Simulation summary

V4GeC2As [No. 187], (10-10) slab, top layer As (out of V2As), then 2 V (out of V2Ge) and 2 C | r2SCAN | work function Φ 4.63 eV
SrZnPF [No. 129], pair of Sr_Zn and Zn_Sr antisite defects, charge: 0 | r2SCAN | total energy change on exchanging the positions of two nearby atoms 6.43 eV
rutile tin dioxide, selenium substitutional on oxygen (Se_O) | r²SCAN with HSE06 band edges | no. of unpaired electrons for defect charge +4 0.00 | no. of unpaired electrons for defect charge +2 0.00 | no. of unpaired electrons for defect charge +1 1 | no. of unpaired electrons for defect charge 0 0.00
hafnia [No. 29], strontium–hydrogen complex (Sr_Hf–H_i) | PBE0 (remark: the host may rearrange around Sr_Hf–H_i(+1)) | charge-state transition level (+/−) referenced to the VBM 1.43 eV